Simulation summary

We ran DFT-PBEsol on Sn substituting for W in hP12-WB2 in P63/mmc (1 in 16) and found that its energy of substitution is 5.35 eV. When Si at the Al position (Si_Al) in In2AlPSb2 in I-4m2 (1 in every 5 substituted) is calculated with r2SCAN+rVV10 (remark: doubtful), the energy of substitution is 1.52 eV. We ran DFT-PBEsol on Ca substituting for Pt in PtTe2 in P-3m1 (1 in 18) (remark: doubtful: it relaxed to a cell whose proportions differ from the given one's by over 8%) and found that its energy of substitution is -0.52 eV. We ran DFT-PBEsol on S at the O position (S_O) (2-fold site) in CaGa2As2O7 in R32 (1 in every 21 substituted) and found that its energy of substitution is 2.38 eV. We ran DFT-PBEsol on Pb at the Fe position (Pb_Fe) (site 2 of 2) in RbKFe2Se4 in C2 (1 in every 8 substituted) and found that its energy of substitution is 1.46 eV. When P at the Te position (P_Te) (site 1 of 2) in Sc6As2Te3Se in P-1 (1 in every 9 substituted) is calculated with BEEF-vdW (remark: doubtful: it includes the strain energy of another functional's geometry), the energy of substitution is -0.84 eV. When Ga at the Al position (Ga_Al) in LaYAl2 in P4/mmm (1 in every 16 substituted) is calculated with r2SCAN+SOC, the energy of substitution is -0.43 eV. When Mn at the Mg position (Mn_Mg) in Mg4LaZn8 in C2/m (1 in every 8 substituted) is calculated with DFT-PBEsol, the energy of substitution is 0.87 eV.